DFT results

In4/MoS2 monolayer, freestanding, with 1 in 16 top S atoms vacant (most stable configuration found, no reaction with the surface) was studied in HSE06+D3(BJ)//r²SCAN+rVV10 (remark: the same calculation in r2SCAN+rVV10 missed its lab check; each separated part has a vacancy of its own; the flat form isn't level), where its energy to split into adsorbed clusters of 2 and 2 atoms equals -0.80 eV.
Within DFT (r2SCAN), Cl at the coincidence interface of Rh(111) with Ti(0001) (substituting for Rh 1.0 Å from the interface plane, one solute atom per 1.00 nm², matched at 16:13 surface cells, rotated by 13.9°, Ti strained by 1.6% and 1.6%) (remark: not checked against measurements; an idealized interface, with no sites tried inside the Ti; a lower, rearranged form isn't counted) is found to have a segregation energy from a substitutional site in bulk Rh (negative if bound) of -0.68 eV.
The reaction O-H* + O-SiCl3* → (O)2SiCl2* + HCl (later ligand exchange; following O-H* + SiCl4 → O-SiCl3* + HCl; the grafted Si is bonded to one O of the surface) on hydroxylated α-Al2O3(0001), with 15.3 bridging OH per nm² (1.37 nm² cell) was studied in r²SCAN+rVV10, where its length of the new Si-O bond in the product equals 1.65 Å.
An O atom (neighbours Ga at 1.81 Å (which has 4 O), Zn at 1.96 Å (4 O), Zn at 1.96 Å (4 O); 2.81 Å from the defect) at an O vacancy (charge 0; the missing O was bonded to 1 In, 1 Ga and 2 Zn; nearest metals In at 1.7 Å, Ga at 1.7 Å, Zn at 2.4 Å, Zn at 2.8 Å and In at 3.6 Å) in amorphous-phase InGaZnO4 was studied in DFT (r2SCAN) (remark: such values missed their lab check; a learned potential made the glass), where its quadrupole coupling C_Q of ¹⁷O equals 4.91 MHz and its field-gradient asymmetry η equals 0.77.
Within hybrid DFT (HSE06), interstitial H near the interface of SiO2 on Si(110) (5.2 Å into the amorphous SiO2 from interface 2, bonded to 1 O at charge +1, bonded to 1 Si at charge -1) (remark: one site in one model; one charge is only metastable; a lower state of another sort isn't counted; this method missed its lab check) is found to have a transition level above valence band of Si (+1/0) of 1.67 eV, a transition level below conduction band of Si (+1/0) of -0.55 eV, a transition level above valence band of amorphous SiO2 (+1/0) of 5.27 eV and a transition level below conduction band of amorphous SiO2 (+1/0) of 2.21 eV.
a single Ru adatom on bare CoSi2(111), ending in a Si-Co-Si trilayer was studied in r²SCAN+rVV10 (remark: this method missed its lab check on metal adatoms; functionals disagree on its spin), where its adsorption energy from the free atom (negative if bound) equals -6.938 eV.
Within rev-vdW-DF2//r²SCAN+rVV10, the reaction N-H* + Ru(C6H6)(chd) → N-Ru(C6H6)(chd·H)* (Ru(C6H6)(chd) = (benzene)(1,3-cyclohexadiene)ruthenium) at a full inhibitor layer of acetylacetone (enol) (bound by Hacac + NH2* → C5H7O2* + NH3; 3.4 per nm²) on non-crystalline Si3N4 with 4.3 surface NH2 and 4.3 surface NH per square nanometer (in-plane cell area 1.16 nm²) (remark: not checked against measurements; from a constrained structure, not a true saddle; its edge-sharing tetrahedra may be unusually reactive; one patch of a glass that a learned potential made; the slab has a lower form) is found to have a transition-state energy (relative to the separated reactants) of 5.65 eV, an activation barrier (from the adsorbed state) of 6.19 eV and a shift of the transition-state energy by the inhibitor (inhibited less uninhibited surface, each at its best site) of 4.71 eV.
The reaction Ru(EtCp)2 → C14H17Ru* + H* (by C-H scission; Ru(EtCp)2 = bis(ethylcyclopentadienyl)ruthenium) at a full inhibitor layer of butanethiol (bound by BuSH → C4H9* + S* + ½ H2; 2.7 per nm²), less one molecule per cell, on clean W(110) (in-plane cell area 1.48 nm²) was studied in r²SCAN+rVV10, where its reacting C-H distance at the transition state equals 1.58 Å, its reacting H-W distance at the transition state equals 1.83 Å and its reacting C-W distance at the transition state equals 2.24 Å.
Within r²SCAN+rVV10, Hf0.5Zr0.5O2 in the polar orthorhombic Pca2_1 structure with La replacing 6.25% and Si replacing 3.12% of the cations, charge-balanced by vacancies on 1.56% of the O sites (no applied stress, random alloy modelled by one Zr15Hf14La2SiO63 SQS, single-domain, axis convention: 1 the longest axis, 3 parallel to P on the fluorite-referenced branch) (remark: not checked against measurements) is found to have a piezoelectric constant d33 of -2.0 pm/V, a piezoelectric constant d31 of -0.9 pm/V, a piezoelectric constant d32 of -2.6 pm/V, a piezoelectric constant d15 of 0.8 pm/V, a piezoelectric constant d24 of 9.7 pm/V and a piezoelectric constant d33,f of a clamped film (along c) of -3.29 pm/V.
Within ωB97M-V/SMD//B3LYP-D4 with 12 explicit outer waters and a learned potential's vibrations, the aqueous conversion of [Fe(C2H3N3)(H2O)5]³⁺ (octahedral, sextet, ligand bound by 1 ring N, protonated at ring N) to [Fe(C2H4N3)(OH)(H2O)4]³⁺ (octahedral, sextet, ligand bound by 1 ring N, protonated at ring N ×2) (balanced by liquid water; ligand, in any protonation state: 1,2,4-triazole) (remark: not checked against measurements; unsure by about 10 kJ/mol) is found to have a standard Gibbs energy change at 25 °C of 24.0 kJ/mol.
Within r²SCAN+rVV10//rev-vdW-DF2, the decomposition step of surface-bound cyclic C(CHC)CHCHCHCHCH to cyclic C(CHC)CHCCHCHCH plus adsorbed H on Ru(0001) (remark: the same calculation in rev-vdW-DF2 missed its lab check) is found to have an activation barrier from the adsorbed reactant of 0.88 eV.
Within r²SCAN with semicore states, an In atom (bonded to 5 O at 2.01 to 2.44 Å) in amorphous In-Ga oxide (In:Ga = 1:1) (defect-free, quenched sample 1) (remark: such values missed their lab check, which had only other elements; a learned potential made the glass) is found to have a quadrupole coupling C_Q of ¹¹⁵In of -189 MHz.
dicobalt hexacarbonyl tert-butylacetylene adsorbed on fluorinated β-Ga2O3(010), with 2.9 terminal F and 8.7 bridging F per nm² (coverage 0.73 × 10¹⁴ cm⁻², molecular state) was studied in rev-vdW-DF2//r²SCAN+rVV10 (remark: not checked against measurements; the surface is metastable, as it has a lower form), where its adsorption energy (negative if bound) equals -1.02 eV.
Within r²SCAN-D4/SMD//B3LYP-D4, hydrolytic Si–O scission in aqueous acid (H3O⁺) of the SiF3-OGe(OH)3 cluster representing the oxide of SiGe (plus 3 explicit H2O, etchant conc. 1 M, proceeding associatively) (remark: this method missed its lab check; in ωB97M-V/SMD it lies below a neighboring minimum, so is no barrier from that side; probably too high, as the hydronium must stay beside the bond) is found to have a Gibbs energy of the third transition state relative to the separated reactants (H transfer, 25 °C) of 40.0 kJ/mol.
Within r²SCAN+rVV10, atomic oxygen (one atom) on a freestanding monolayer h-BN nanosheet with a single B-site vacancy (landing-site geometry) is found to have a calculated gap between the filled and empty levels at Γ (in a periodic sheet of 71 atoms) of 1.94 eV.
Ir(110) surface was studied in RPBE, where its work function equals 4.83 eV.
the dissociation step *CHCN → *CH + *CN on the (111) facet of Cu was studied in harmonic transition-state theory on r²SCAN+rVV10//rev-vdW-DF2 (remark: the same calculation in rev-vdW-DF2 missed its lab check on barriers), where its log10 of the forward rate constant in s⁻¹ (200 °C) equals -3.3, its log10 of the forward rate constant in s⁻¹ (300 °C) equals -0.3, its log10 of the forward rate constant in s⁻¹ (400 °C) equals 1.8 and its log10 of the backward rate constant in s⁻¹ (300 °C, per site at unit coverages) equals 4.9.
Within r²SCAN+rVV10, the etch step (*Ge)(*Si)(*SiH)SiH + HCl(g) → (*Ge)(*Si)SiHCl + *SiH2 (HCl breaking the Si-Si dimer bond; Ge in place of one of the site's Si neighbours) on mono-H-terminated Si(100)-(2×1) (one H bonded to each dimer atom) (1.18 nm² slab cell) is found to have a zero-point correction to the adsorption energy before reaction of 0.03 eV and a zero-point correction to the reaction energy (from the separated reactants to the product) of 0.07 eV.
the gas-phase dissociative ionization e⁻ + Cu(acac)(PH3) → Cu(acac)⁺ + PH3 + 2 e⁻ (acac: acetylacetonato) was studied in ωB97M-V//ωB97X-D3(BJ) (remark: not checked against measurements; the double hybrid and the other functionals disagree), where its thermochemical threshold energy at 0 K equals 9.03 eV.
A native O interstitial (O_i) in alpha-quartz SiO2 in P3221, #154 (charge -1, spin 1/2, about C1 symmetry, nucleus: Si with 5 O at 1.65 to 1.82 Å, 1.82 Å from the atom with the most spin) was studied in PBEsol on HSE06 geometries, where its net spin on the atom (in its Voronoi cell) equals -0.006 electrons.
Within RPBE on rescaled rev-vdW-DF2 geometries, Sn substituting for one Cu atom at a depth of 3.5 Å in Al-terminated θ-CuAl2(001) (remark: the same calculation in rev-vdW-DF2 missed its lab check on pure metals) is found to have a substitution energy (Sn taken from solid α-Sn, Cu returned to solid Cu) of 2.03 eV.
the aqueous equilibrium [SbCl2(OH)(H2O)] ⇌ [SbCl2(OH)2]⁻ + H⁺ was studied in ωB97M-V/SMD//B3LYP-D4 with 12 explicit outer waters plus a DLPNO-CCSD(T) correction found without them (remark: the same calculation in ωB97M-V/SMD missed its lab check; the method's mean absolute error on like measurements is 1.9 log units), where its pKa at 25 °C equals 1.4.
Within RPBE-D3//r²SCAN+rVV10, Ta(NtBu)(NEt2)3 adsorbed on a free sheet of graphene (coverage 0.68 × 10¹⁴ cm⁻², molecular state) (remark: not checked against measurements) is found to have an adsorption energy (negative if bound) of -0.96 eV.
Within PBE0-D3(BJ)//ωB97X-D3(BJ), the gas-phase dissociative ionization e⁻ + GaF3(NHMe2) → GaF2(NHMe2)⁺ + F + 2 e⁻ (remark: not checked against measurements) is found to have a thermochemical threshold energy at 0 K of 12.33 eV.
adsorbed cyclo-C(CH3)CH2CH2CH2CH on the (111) surface of platinum was studied in r²SCAN+rVV10//rev-vdW-DF2 (remark: the same calculation in rev-vdW-DF2 missed its lab check on binding energies), where its harmonic free energy of adsorption at 10 Pa (200 °C) equals -0.55 eV, its harmonic free energy of adsorption at 10 Pa (300 °C) equals -0.26 eV and its harmonic free energy of adsorption at 10 Pa (400 °C) equals 0.03 eV.
Within B2GP-PLYP-D3(BJ)//ωB97X-D3(BJ), the gas-phase dissociative ionization e⁻ + ZnMe(NEtMe) → ZnMe⁺ + NEtMe + 2 e⁻ (remark: not checked against measurements) is found to have a thermochemical threshold energy at 0 K of 10.26 eV.
Within harmonic transition-state theory on optB88-vdW//rev-vdW-DF2, the dissociation of adsorbed CH3OH into adsorbed CH3O and H on Ni(111) (remark: the same calculation in rev-vdW-DF2 missed its lab check on barriers) is found to have a log10 of the forward rate constant in s⁻¹ (200 °C) of 5.0, a log10 of the forward rate constant in s⁻¹ (300 °C) of 6.4, a log10 of the forward rate constant in s⁻¹ (400 °C) of 7.4, a log10 of the backward rate constant in s⁻¹ (300 °C, per site at unit coverages) of 1.7 and a log10 of the reaction probability per collision from the gas (300 °C) of -4.4.
a pseudomorphic Al overlayer on Rh(110) (overlayer coverage Θ = 1 monolayer) was studied in r²SCAN+rVV10 (remark: the slab's magnetism may be an artefact), where its work function equals 3.97 eV, its shortest distance from the first layer to substrate Rh equals 2.49 Å, its Bader charge per atom of the first layer equals 1.64 e and its magnitude of the top layer's Hirshfeld spin moment per atom equals 0.00 μB.
initially clean GaN(10-10) with 2.0 adsorbed HF molecules per nm² (0.99 nm² slab cell) was studied in r²SCAN+rVV10 (remark: from a provisional projection), where its mean H-N ICOHP (added H bonded to 1 N) equals -8.70 eV and its mean H-N bond order ICOBI (added H bonded to 1 N) equals 0.84.
MgPd5P in P4/mmm, #123 was studied in RPBE (remark: not checked against measurements), where its product ρλ of resistivity and mean free path (constant mean free path, along a) equals 22.1 ×10⁻¹⁶ Ω m², its product ρλ of resistivity and mean free path (constant mean free path, along c) equals 14.5 ×10⁻¹⁶ Ω m² and its product ρλ of resistivity and mean free path (constant mean free path, averaged over directions) equals 18.8 ×10⁻¹⁶ Ω m².
Within PBEsol + Boltzmann transport with electron-phonon scattering, L12 LuPd3 (remark: the same calculation in r2SCAN missed its lab check) is found to have a phonon-limited resistivity at 295 K of 10.3 μΩ cm and an electron mean free path at 295 K, as ρλ over the phonon-limited resistivity of 11.7 nm.
An O vacancy (charge +1; the missing O was bonded to 3 In and 1 Ga; nearest metals In at 1.9 Å, In at 2.0 Å, Ga at 2.4 Å, In at 2.8 Å and Zn at 3.3 Å) in a-InGaZnO (In:Ga:Zn = 2:1:1) was studied in DFT (r2SCAN) (remark: not checked against measurements; a learned potential made the glass; it may ionize in a larger cell; this form is never the stable one in HSE06), where its standard deviation of the whole ESR pattern from In, Ga and H hyperfine splittings equals 406.3 mT, its standard deviation of the whole ESR pattern from In, Ga and H hyperfine splittings (without the nucleus that adds most) equals 39.9 mT and its participation ratio of the spin (as a share of a cell of about 170 atoms) equals 0.051.